DFT results

With TASK on r2SCAN geometries, we obtain for heavily doped InAs (F-43m) with 3.12% substitution of As by S ([S] = 5.6×10²⁰ cm⁻³) (periodically arranged neutral impurities, cell dimensions from r2SCAN+rVV10 for the undoped crystal, no spin-orbit interaction) (remark: not checked against measurements) a free-electron count per dopant of 1. With HSE06 on r2SCAN geometries, we obtain for heavily doped InGaZnO4 (R3m) in which 1.4×10²¹ titanium atoms per cm³ replace 11.1% of the zinc atoms (crystalline, Ga and Zn in distinct layers, ordered neutral dopants, lattice constants fixed at pristine r2SCAN values, SOC neglected) (remark: not checked against measurements; one dopant per cell can't show mixed charge states) a free-electron count per dopant of 1. With r2SCAN meta-GGA, we obtain for rhombohedral (R3m) InGaZnO4 in which 6.25% of the Zn is replaced by Nb ([Nb] = 7.7×10²⁰ cm⁻³) (crystalline, Ga and Zn in distinct layers, ordered neutral dopants, lattice constants fixed at pristine r2SCAN values, SOC neglected) (remark: not checked against measurements; one dopant per cell can't show mixed charge states; dopant states pin the Fermi level, so the carrier count is an estimate) a free-electron count per dopant of 1.52. Calculations on InP (F-43m) with Te on 1.56% of the P sites (3.1×10²⁰ cm⁻³) (periodic array of neutral dopants, at the undoped r2SCAN+rVV10 lattice, no spin-orbit coupling) with r2SCAN meta-GGA (remark: not checked against measurements) yield a free-electron count per dopant of 1.